We ran r2SCAN+rVV10 on LaScO3(100) deposited on SrRuO3(100) (remark: an idealized interface; this method failed its lab check) and found that its ion-relaxed inverse interfacial capacitance C_i⁻¹ is 0.8 m²/F and its extra SiO₂-equivalent thickness with electronic and lattice screening is 0.3 Å.

When Fd-3m La2Zr2O7(110) on P63/mmc Ti(0001) is calculated with r2SCAN+rVV10 (remark: this method missed its lab check), the static ε_zz of the film (z along the normal) is 28.5.

We ran r2SCAN+rVV10 on SiC2N4(111) deposited on Ca5P3O12F(0001) and found that its work of separation W_sep is 0.86 J m⁻², its shortest interfacial contact distance is 1.64 Å and its interface dipole is 0.85 eV.

When NiAl(110)/rock salt-structured MgO(001) is calculated with r2SCAN+rVV10 (remark: this method failed a lab check: a work of adhesion's change between two substrates), the work of separation W_sep is 0.68 J m⁻², the work of adhesion (limited to the metal's work of cohesion) is 0.68 J m⁻² and the θ_c is 131 °.

We ran r2SCAN+rVV10 with dielectric-dependent hybrid r2SCAN band edges on GaSb(110) on top of InGaSb2(100) [zincblende (110)] (remark: not checked against measurements) and found that its valence-band offset (film minus the substrate) is -0.11 eV and its conduction-band offset (film minus the substrate) is 0.41 eV.

When Pt(001) on MgO(110) (rock salt structure) is calculated with r2SCAN+rVV10, the interfacial distance is 2.16 Å.

When Fm-3m ThP(100) on Fm-3m RbF(100) is calculated with r2SCAN+rVV10 with HSE06 band edges (remark: this method failed a lab check: a barrier's change between two metals on one substrate), the n-type Schottky barrier is 0.39 eV and the p-type Schottky barrier is 7.35 eV.

When Fm-3m NbN(100) on Imm2 SrSi6N8(100) is calculated with r2SCAN+rVV10 (remark: this method failed a lab check: work of separation), the work of separation W_sep is 1.96 J m⁻².